Simulation summary

We ran r2SCAN on Cu₂ZrTe₂Se in C2/m and found that its K0 is 46 GPa. We ran r2SCAN on Sr₂CeO₄ in Pbca and found that its K0 is 98 GPa. When Ti₂CoRu₂IrAl₂ in R3m is calculated with r2SCAN, the K0 is 230 GPa. We ran r2SCAN on W₃RuP₄ in Pm and found that its K0 is 228 GPa. We ran r2SCAN on Sr₆Ca₂ScO₉ in P-31m and found that its K0 is 106 GPa. When AgGa₂Si₂As₅ in P2₁ is calculated with r2SCAN, the K0 is 73 GPa. When Na₄Ca₂O in P-3m1 is calculated with r2SCAN, the K0 is 17 GPa. We ran r2SCAN on Sc₂N₄S in Fd-3m and found that its K0 is 228 GPa. We ran r2SCAN on CrRh₃O₆ in Pc and found that its K0 is 248 GPa. When NH₄In₈(PH₄)I₁₀ in P-4 is calculated with r2SCAN+rVV10, the K0 is 15 GPa. We ran r2SCAN on InGa3N4 in I-42m and found that its K0 is 180 GPa. When Ca3YbVO5 in Cm is calculated with r2SCAN+U, the K0 is 129 GPa. We ran r2SCAN+rVV10 on Na2BeSe2 in Ibam and found that its K0 is 36 GPa. We ran r2SCAN on Y2CTe in Fd-3m and found that its K0 is 91 GPa. We ran r2SCAN on perovskite NaSbO3 in Pnma and found that its K0 is 150 GPa. When Cu₁₃Al₃ in Amm2 is calculated with r2SCAN, the K0 is 152 GPa.